C9H6N3O7Tb [P-1] / r2SCAN+rVV10 / bulk elastic modulus 31 GPa
InRh4Sb3 [Pm] / r2SCAN / bulk elastic modulus 140 GPa